Simulation summary

When a C atom (in C3H9Al; bonded to 3 H and Al; C-Al 2.03 Å) of the adsorbed product of the step O-SiMe3* + Al2Me6 → O-Al2Me5* + SiMe4 (earlier: SiMe3(NMe2) binds at O-H and loses NMe2 as HNMe2) on α-cristobalite SiO₂(101) surface with 4.9 single silanol groups per nm² (surface concentration Γ = 0.61 nm⁻²) is calculated with r2SCAN on r2SCAN+rVV10 geometries (remark: the product may have lower forms), the Bader effective charge of carbon in the ground state is -0.77 e, the q_Bader(C) with the core hole (hole charge included) is -1.45 e and the number of electrons gained by the adsorbate on core-hole formation from Bader analysis, which overestimates the charge transfer is 0.08.